DFT results

r2SCAN+rVV10 run on freestanding (010)-oriented monoclinic HfO2 (P21/c) thin film with a thickness of 6 cation layers, exchange of one O for 2 Cl on both faces, 1 per face per 26 Å² cell (remark: not checked against measurements) finished: surface stress component parallel to the 5.09 Å lattice vector (positive = tensile) = -1.87 N/m, surface stress perpendicular to the 5.09 Å cell edge (tensile positive) = -0.57 N/m, absolute value of the shear surface stress τxy with x parallel to the 5.09 Å lattice vector = 0.24 N/m